Calculated properties

formula; symmetry; functional; remark; enthalpy of formation [eV atom⁻¹]
Nb1 Ni4 Pd5 V2; Pmmn; DFT (PBE); -; -0.2
C4 Ta3 V1; Pmmm; PET-OMAD-S (machine-learned potential); -; -0.6
L12 Fe₃Ge; -; r2SCAN meta-GGA; doubtful: it includes the strain energy of another functional's geometry; -0.1
B4 Er1 V1; Pbam; DFT (PBE); -; -0.7
Hg3 Zn1; Fm3̄m; PBE+D4; -; 0.1
O6 Sr2 Ti1 Zr1; P4/mmm; DFT (PBEsol); -; -3.3
Al2 Lu1 O6 Y1; P4/mmm; DFT (PBE); -; -3.1
Co3 Pt2 Re3; P6̄m2; revTPSS; doubtful: it includes the strain energy of another functional's geometry; 0.0
Pb2 S1 Se1; Imma; DFT (PBEsol); -; -0.5
NbWTe4; P-3m1; SCAN; doubtful: it includes the strain energy of another functional's geometry; -0.2
Hf3 P2 S3; P6̄2m; DFT (PBEsol); -; -1.2
Ca2ZrHfO6; R3m; WC; doubtful: it includes the strain energy of another functional's geometry; -3.3